DFT results

interstitial O in amorphous InGaZnO4 of low density (5.24 g/cm³), at a site where it rests at charge 0 as a peroxide ion, with O bonded to In at 2.18 Å, In at 2.21 Å, and O bonded to Ga at 1.96 Å, In at 2.22 Å by HSE06 (remark: a learned potential made the glass; not checked against measurements, and a related check on crystals missed; a single hole may be bound too weakly; one site in one model; a lower form of another sort isn't counted) -> transition level below conduction band (0/-1) 0.84 eV, transition level below conduction band (-1/-2) 1.84 eV, transition level above valence band (0/-1) 1.71 eV, transition level above valence band (-1/-2) 0.71 eV
the gas-phase ion-pair formation e⁻ + MoO2S → MoOS⁺ + O⁻ + e⁻ by PBE0-D3(BJ)//ωB97X-D3(BJ) (remark: not checked against measurements) -> thermochemical threshold energy at 0 K 12.64 eV
gaseous GeHI2, name: diiodogermyl radical by CCSD(T)//ωB97X-D3(BJ) (remark: not checked against measurements) -> vertical ionization energy 8.23 eV, adiabatic ionization energy 7.55 eV, adiabatic electron affinity 3.24 eV
a-In–Ga–Zn–O with cation ratio In:Ga:Zn = 4:1:1, O atom (bonded to 3 In and 1 Zn; 2.62 Å from the defect) at an O vacancy holding one H (charge -1; as H on metal; the missing O was bonded to 3 In and 1 Zn; nearest metals Zn at 1.6 Å, In at 2.1 Å, In at 2.2 Å, In at 3.6 Å and In at 3.7 Å) by r2SCAN (remark: such values missed their lab check; a learned potential made the glass; it may ionize in a larger cell; metals trap two of the electrons, and in HSE06 such forms are almost never as stable as charge +1; includes a lasting rearrangement of the glass; the sign means little, as η is near 1) -> quadrupole coupling C_Q of ¹⁷O 2.19 MHz, field-gradient asymmetry η 0.93
monoclinic HfO2(010) between TiN(001) electrodes, O atom (bonded to 1 Hf at 1.93 Å, 1 Ti at 2.00 Å and 1 La at 2.18 Å; bonded to the added La; 1.9 Å into the monoclinic HfO2(010) from the electrode's outer plane) at La on Hf's site (2.8 Å into the monoclinic HfO2(010) from the electrode's outer plane) in a stack by LAK ΔSCF on r2SCAN geometries (remark: atoms' shifts narrowly missed their lab check; one small model of the interface; the stack has a lower, rebuilt form; the shift's zero is unsure by a few tenths of an eV) -> core-level O 1s binding-energy shift (relative to the mean line 3 to 5.5 Å from the metal in the monoclinic HfO2(010) without the defect) -1.03 eV
a-HfO2 slab with 6.7 surface OH per nm², reaction O-H* + Hf(MeCp)2Me(OMe) → O-Hf(MeCp)2(OMe)* + CH4 (Hf(MeCp)2Me(OMe) = methoxo(methyl)bis(methylcyclopentadienyl)hafnium) at a full inhibitor layer of trimethoxy(propyl)silane (bound by Si(nPr)(OMe)3 + H* → SiC5H13O2* + CH4O; 2.5 per nm²), less one molecule per cell,, 1.19 nm² surface unit cell, gas-phase pressure of 10 Pa by transition-state theory on r2SCAN+rVV10 (remark: not checked against measurements; a spectator ligand has slipped on or left its metal; one patch of a glass that a learned potential made; with estimated vibrations) -> log10 of the net rate per site in s⁻¹, ignoring competing reactions (150 °C) -15.9, log10 of the net rate per site in s⁻¹, ignoring competing reactions (250 °C) -13.8, log10 of the net rate per site in s⁻¹, ignoring competing reactions (350 °C) -12.4
(0001) plane of graphite, one impact of a neutral 36 eV Ar atom, 0° off-normal, 0 K slab, initial line of flight 0.70 and 0.72 Å from two C atoms of the top layer, depth z positive into the slab from the outermost host atom by r2SCAN molecular dynamics (remark: one trajectory, not a mean) -> kinetic energy of the slab (at 66.8 fs) 10.19 eV, kinetic energy of the slab (at 93.7 fs) 14.68 eV, kinetic energy of the slab (at 113.4 fs) 14.14 eV, kinetic energy of the slab (at 128.3 fs) 12.81 eV, kinetic energy of the slab (at 144.3 fs) 17.60 eV, kinetic energy of the slab (at 185 fs) 11.72 eV
H-covered Si(001)-2×1, strained by +3.0% in its plane, neutral Ga atom on Si's site, 2.51 nm² cell by r2SCAN+rVV10 -> mean length of the Ga atom's bonds to the host (in the top atomic layer) 2.47 Å, mean length of the Ga atom's bonds to the host (in the second atomic layer) 2.44 Å, mean length of the Ga atom's bonds to the host (in the third atomic layer (between the dimer rows)) 2.44 Å, mean length of the Ga atom's bonds to the host (in the third atomic layer (under a dimer row)) 2.41 Å, mean length of the Ga atom's bonds to the host (in the fourth atomic layer (between the dimer rows)) 2.43 Å, mean length of the Ga atom's bonds to the host (in the fourth atomic layer (under a dimer row)) 2.40 Å
Rh self-diffusion along the Σ5 (001) twist grain boundary in fcc Rh by r2SCAN (remark: this method missed its lab check; may depend on the cell's width) -> activation energy in the easiest direction minus the bulk's -2.05 eV
amorphous oxide of Ga and Zn in the atomic ratio 5:1, Zn atom (bonded to 4 O; to 5 O without the defect; 2.21 Å from the defect) at an O vacancy (charge 0; the missing O was bonded to 2 Ga and 2 Zn; nearest metals Zn at 1.6 Å, Ga at 1.6 Å, Zn at 2.2 Å, Ga at 2.3 Å and Ga at 3.2 Å) by HSE06 on r2SCAN geometries (remark: such values missed their lab check; a learned potential made the glass) -> quadrupole coupling C_Q of ⁶⁷Zn 13.9 MHz
dissociation of an isolated SiF2(OSiH3) molecule into SiF(OSiH3) and F⁻ upon capture of a free electron by r2SCAN-D4//ωB97X-D3(BJ) (remark: not checked against measurements) -> thermochemical threshold energy at 0 K 1.55 eV
amorphous oxide of Ga and Zn in the atomic ratio 1:1, O atom (bonded to 4 Zn; 3.04 Å from the defect) at an O vacancy (charge +2; the missing O was bonded to 2 Ga and 1 Zn; nearest metals Zn at 2.7 Å, Ga at 2.7 Å, Ga at 3.1 Å, Zn at 3.7 Å and Ga at 3.8 Å) by HSE06 on r2SCAN geometries (remark: such values missed their lab check; a learned potential made the glass) -> quadrupole coupling C_Q of ¹⁷O 2.06 MHz